We ran r2SCAN+rVV10 on CuHfKSe2Te (P21/m) and found that its plasma energy ħω_p is 0.50 eV, its Fermi velocity v_F (rms) is 1.86 ×10⁵ m/s, its figure of merit ρ_0λ is 397 ×10⁻¹⁶ Ω m², its ω_p,min is 0.20 eV, its ω_p,max is 0.78 eV and its ρ × λ (best axis) is 180 ×10⁻¹⁶ Ω m².

We ran r2SCAN on AgAu7Ga2 (I4/mmm) and found that its plasma energy ħω_p is 7.46 eV, its Fermi velocity v_F (rms) is 11.7 ×10⁵ m/s, its figure of merit ρ_0λ is 10.7 ×10⁻¹⁶ Ω m², its ω_p,min is 7.45 eV, its ω_p,max is 7.46 eV and its ρ × λ (best axis) is 10.6 ×10⁻¹⁶ Ω m².

We ran r2SCAN on AuCaSnY (F-43m) and found that its plasma energy ħω_p is 3.37 eV, its Fermi velocity v_F (rms) is 5.99 ×10⁵ m/s and its figure of merit ρ_0λ is 28.5 ×10⁻¹⁶ Ω m².

When Y2NiIrSi4 (Amm2) is calculated with r2SCAN, the plasma energy ħω_p is 4.53 eV, the Fermi velocity v_F (rms) is 5.87 ×10⁵ m/s, the figure of merit ρ_0λ is 15.1 ×10⁻¹⁶ Ω m², the ω_p,min is 2.59 eV, the ω_p,max is 5.31 eV and the ρ × λ (best axis) is 10.8 ×10⁻¹⁶ Ω m².

When Ge4Ir2LaSr (Amm2) is calculated with r2SCAN, the plasma energy ħω_p is 4.27 eV, the Fermi velocity v_F (rms) is 5.72 ×10⁵ m/s, the figure of merit ρ_0λ is 16.3 ×10⁻¹⁶ Ω m², the ω_p,min is 2.37 eV, the ω_p,max is 5.27 eV and the ρ × λ (best axis) is 10.9 ×10⁻¹⁶ Ω m².

We ran r2SCAN on CaMg4Zn2 (P42/mnm) and found that its plasma energy ħω_p is 4.90 eV, its Fermi velocity v_F (rms) is 6.07 ×10⁵ m/s, its figure of merit ρ_0λ is 13.8 ×10⁻¹⁶ Ω m², its ω_p,min is 4.58 eV, its ω_p,max is 5.46 eV and its ρ × λ (best axis) is 11.9 ×10⁻¹⁶ Ω m².

We ran r2SCAN on Ca4Rh (I41/amd) and found that its plasma energy ħω_p is 2.76 eV, its Fermi velocity v_F (rms) is 4.41 ×10⁵ m/s, its figure of merit ρ_0λ is 29.5 ×10⁻¹⁶ Ω m², its ω_p,min is 2.61 eV, its ω_p,max is 3.04 eV and its ρ × λ (best axis) is 24.1 ×10⁻¹⁶ Ω m².

When Co2InSc2 (Cmmm) is calculated with r2SCAN, the plasma energy ħω_p is 4.13 eV, the Fermi velocity v_F (rms) is 5.39 ×10⁵ m/s, the figure of merit ρ_0λ is 16.5 ×10⁻¹⁶ Ω m², the ω_p,min is 2.67 eV, the ω_p,max is 4.81 eV and the ρ × λ (best axis) is 13.0 ×10⁻¹⁶ Ω m².

We ran r2SCAN on GdThPd2 (Amm2) and found that its plasma energy ħω_p is 4.19 eV, its Fermi velocity v_F (rms) is 4.65 ×10⁵ m/s, its figure of merit ρ_0λ is 14.1 ×10⁻¹⁶ Ω m², its ω_p,min is 3.89 eV, its ω_p,max is 4.47 eV and its ρ × λ (best axis) is 12.6 ×10⁻¹⁶ Ω m².

When Ca4NTe2 (I4/mmm) is calculated with r2SCAN+rVV10, the plasma energy ħω_p is 2.61 eV, the Fermi velocity v_F (rms) is 3.85 ×10⁵ m/s, the figure of merit ρ_0λ is 30.6 ×10⁻¹⁶ Ω m², the ω_p,min is 1.37 eV, the ω_p,max is 3.05 eV and the ρ × λ (best axis) is 23.0 ×10⁻¹⁶ Ω m².

When MnRb2Se6U2 (C2/m) is calculated with r2SCAN+rVV10, the plasma energy ħω_p is 0.52 eV, the Fermi velocity v_F (rms) is 1.21 ×10⁵ m/s, the figure of merit ρ_0λ is 235 ×10⁻¹⁶ Ω m², the ω_p,min is 0.03 eV, the ω_p,max is 0.83 eV and the ρ × λ (best axis) is 94.4 ×10⁻¹⁶ Ω m².

When F6Fr2KZn (Fm-3m) is calculated with r2SCAN, the plasma energy ħω_p is 0.78 eV, the Fermi velocity v_F (rms) is 0.64 ×10⁵ m/s, the figure of merit ρ_0λ is 55.1 ×10⁻¹⁶ Ω m² and the charge-current spin polarization P_j is -100 %.

When Ge11P3Si18 (P1) is calculated with r2SCAN, the plasma energy ħω_p is 1.62 eV, the Fermi velocity v_F (rms) is 3.16 ×10⁵ m/s, the figure of merit ρ_0λ is 63.2 ×10⁻¹⁶ Ω m², the ω_p,min is 1.35 eV, the ω_p,max is 1.88 eV and the ρ × λ (best axis) is 50.3 ×10⁻¹⁶ Ω m².

We ran r2SCAN on Ba4Pt5P5 (Cmcm) and found that its plasma energy ħω_p is 3.04 eV, its Fermi velocity v_F (rms) is 4.77 ×10⁵ m/s, its figure of merit ρ_0λ is 27.7 ×10⁻¹⁶ Ω m², its ω_p,min is 2.05 eV, its ω_p,max is 4.07 eV and its ρ × λ (best axis) is 16.0 ×10⁻¹⁶ Ω m².

When IrRhVZn (F-43m) is calculated with r2SCAN, the plasma energy ħω_p is 2.92 eV, the Fermi velocity v_F (rms) is 2.28 ×10⁵ m/s, the figure of merit ρ_0λ is 15.4 ×10⁻¹⁶ Ω m² and the charge-current spin polarization P_j is 84 %.

We ran r2SCAN on Gd3Co11B4 (P6/mmm) and found that its plasma energy ħω_p is 2.40 eV, its Fermi velocity v_F (rms) is 2.15 ×10⁵ m/s, its figure of merit ρ_0λ is 23.6 ×10⁻¹⁶ Ω m², its ω_p,min is 2.06 eV, its ω_p,max is 2.97 eV and its ρ × λ (best axis) is 23.2 ×10⁻¹⁶ Ω m².